DFT results

| Formula | Space group | Theory | Energy below which phonons contribute half of the electrical resistivity at 77 K [meV] |
|---|---|---|---|
| Nb$_{2}$CS MAX phase | P6$_{3}$/mmc, hexagonal | r²SCAN | 14 |
| YTiPt6 | P4/mmm | r²SCAN | 12 |
| Ta$_{3}$W | P4/mmm, tetragonal | PBEsol with spin–orbit coupling | 15 |
| TbAu2Al2 | P4/nmm | r²SCAN | 8.7 |
| Sc$_{2}$Rh$_{5}$SiB$_{2}$ | P4/mbm, tetragonal | r²SCAN | 13 |
| La$_{3}$As$_{2}$Te | P$\bar{3}$m1, trigonal | r²SCAN | 14 |
| Zr6N5 | C2/m | r²SCAN | 20 |
| CuAuSn | I4/mmm, tetragonal | PBEsol with spin–orbit coupling | 6.8 |
| SrPdSn$_{3}$ | I4mm, tetragonal | PBEsol with spin–orbit coupling | 8.4 |
| VWMo | I4mm, tetragonal | PBEsol with spin–orbit coupling | 20 |
| TaW | Fd$\bar{3}$m, cubic | PBEsol with spin–orbit coupling | 18 |
| YPt$_{2}$B$_{2}$C | I4/mmm, tetragonal | r²SCAN | 9.0 |